DFT results

Be2Zn3Se3Te2 (R3m), at 1 GPa / GGA-PBEsol / hole mass (harmonic mean over directions) 0.292 m_e
In4Ga2Se5S (P3m1), -1.2% uniaxial strain along [1-100] / HSE06+D3 (remark: doubtful: the cell may not be fully relaxed) / hole mass (harmonic mean over directions) 0.333 m_e / energy relative to the unstrained cell 1.248 meV/atom / uniaxial stress, positive in tension -1.059 GPa
Mg₄Sn₃GeAs₈ (P1, #1), -1% uniaxial strain along [001] / GGA-PBEsol / hole mass (harmonic mean over directions) 0.183 m_e / energy relative to the unstrained cell 0.525 meV/atom / uniaxial stress, positive in tension -0.578 GPa
carbon tetrafluoride phase II, at 1.5 GPa / LDA (remark: doubtful) / hole mass (harmonic mean over directions) 5.162 m_e
Hf₃Pt₂NiGe₃ (hafnium platinum nickel germanide) (P3m1, #156) / GGA-PBEsol / hole mass (harmonic mean over directions) 0.537 m_e / shear modulus (Hill average) 70.08 GPa / Young's modulus (Hill average) 183.5 GPa / elastic constant C11 257.7 GPa / elastic constant C12 116.1 GPa
ordered CdS₀.₂₅Te₀.₇₅ (P4̄3m, #215) / PBEsol+D3(BJ) / hole mass (harmonic mean over directions) 0.164 m_e
B₂Al₅P₇ (R3m, #160), at 2 GPa / r²SCAN / hole mass (harmonic mean over directions) 0.387 m_e
acetonitrile (C₂H₃N) (P2₁/c, #14), at 6 GPa / LDA / hole mass (harmonic mean over directions) 1.698 m_e
MoSe2 (P-6m2), at 4 GPa / GFN1-xTB (tight binding) (remark: doubtful: it relaxed to a cell whose proportions differ from the given one's by over 8%) / hole mass (harmonic mean over directions) 0.797 m_e; vs expt.: MoSe2 (phase not stated): hole mass = 0.67 m_e (monolayer, spin-resolved, lighter of two spin-split valence bands)
AuTlCl₄ (gold thallium chloride) (C2/m, #12), on the lattice of AuTlBr4 / HSE (remark: doubtful) / hole mass (harmonic mean over directions) 2.002 m_e
RuAsS (P2₁, #4) / TM / hole mass (harmonic mean over directions) 1.036 m_e
C4H6I2N2Zn (Cmcm), at 2 GPa / rVV10 (remark: doubtful) / hole mass (harmonic mean over directions) 0.857 m_e
K₃AsP₂ (C2/c, #15), +1.6% uniaxial strain along [100] / r²SCAN (remark: doubtful) / hole mass (harmonic mean over directions) 2.562 m_e
lithium trisilicate (Li₂Si₃O₇) (Pbcm, #57), -0.8% uniaxial strain along [100] / HSE (remark: doubtful) / hole mass (harmonic mean over directions) 4.493 m_e
Sr4ZnCdSn4O2S12 (P-4), on the lattice of Sr4ZnCdGe4O2S12 / r2SCAN+rVV10 (remark: doubtful) / hole mass (harmonic mean over directions) 0.608 m_e
C₁₂H₈AgN₅O₃ (C2, #5), at 2 GPa / rVV10 / hole mass (harmonic mean over directions) 3.651 m_e
Tl2Ti2O7 (C2/m) / mBJ / hole mass (harmonic mean over directions) 1.706 m_e
CdPb₄S₄Se (R3m, #160) / mTASK / hole mass (harmonic mean over directions) 0.266 m_e
rock-salt strontium oxide (Fm3̄m, #225) / r2SCAN+D3(BJ) / hole mass (harmonic mean over directions) 0.879 m_e / shear modulus (Hill average) 61.84 GPa / Young's modulus (Hill average) 152.8 GPa / Poisson's ratio (Hill average) 0.236 / longitudinal speed of sound in a polycrystal 5.956 km/s / transverse speed of sound in a polycrystal 3.502 km/s; vs expt.: shear modulus = 60.7 GPa (240 K, Hill average of single-crystal elastic constants), Young's modulus = 146.9 GPa (240 K, Hill average of single-crystal elastic constants), Poisson's ratio = 0.21 (cubic, 293 K, polycrystal average from single-crystal data), longitudinal speed of sound = 5.761 km/s (240 K, Hill average of single-crystal elastic constants), transverse speed of sound = 3.423 km/s (rock salt, single crystal, 298 K, Hill average from single-crystal constants, ultrasonic pulse)
C₄H₄O₂ (P1̄, #2), at 2 GPa / MN15-L (remark: doubtful) / hole mass (harmonic mean over directions) 2.682 m_e
Al7NP6 (R3m), on the lattice of Ga7NP6 / GGA-PBEsol / hole mass (harmonic mean over directions) 0.389 m_e
Cs3NbSe2Te2 (Fmm2) / TM / hole mass (harmonic mean over directions) 1.339 m_e
YLuH₂O₂S₂ (Pm, #6), +1.2% biaxial strain in the (001) plane / r²SCAN / hole mass (harmonic mean over directions) 1.062 m_e / median energy of the optical transitions 7.210 eV / energy relative to the unstrained cell 1.763 meV/atom / mean in-plane stress, positive in tension 1.764 GPa
calcium peroxide (CaO₂) (Pna2₁, #33) / r²SCAN (remark: doubtful) / hole mass (harmonic mean over directions) 3.651 m_e